DFT results

monoclinic hafnium oxide, Ti–Y defect pair (Ti_Hf–Y_Hf), in its lowest form at each charge
functional: DFT (r2SCAN)
remark: the pair may not be bound; the supercell may bias an open shell's anisotropy; not checked against measurements
slope of the formation energy with tensile biaxial strain in the (001) plane (charge -2, Fermi level at the valence band top): -138 meV/%
slope of the formation energy with tensile strain under uniaxial stress along [100] (charge -2, Fermi level at the valence band top): -110 meV/%

CaF2 [Fm-3m], La on Ca's site next to a vacancy of Ca, in its lowest form at each charge
functional: DFT (r2SCAN)
remark: the supercell may bias an open shell's anisotropy; not checked against measurements
slope of the formation energy with tensile biaxial strain in the (001) plane (charge 0, minimum over orientations): -157 meV/%
slope of the formation energy with tensile biaxial strain in the (001) plane (charge 0, maximum over orientations): -101 meV/%
slope of the formation energy with tensile strain under uniaxial stress along [110] (charge 0, minimum over orientations): -54 meV/%
slope of the formation energy with tensile strain under uniaxial stress along [110] (charge 0, maximum over orientations): -27 meV/%